Q: What does MACE-MPA-0 (machine-learned potential) give for orthorhombic Co6Sn5Al (Cmmm) (+3.6% biaxial strain parallel to (010))?
A: The E(ε) − E(0) is 11.66 meV atom⁻¹ and the mean in-plane stress (negative in compression) is 2.748 GPa.

Task: estimate the MS-B86bl result for orthorhombic Zr4Ga3Al (Pmm2).
Answer: volume 19.5 Å3/atom

Task: estimate the B1WC result for Mg3ZnSTeSe2 (Amm2).
Answer: volume 25.6 Å3/atom

Q: What does PBEsol give for tetragonal Zr3Pd5 (P4/mmm)?
A: The ΔHf is -0.75 eV per atom.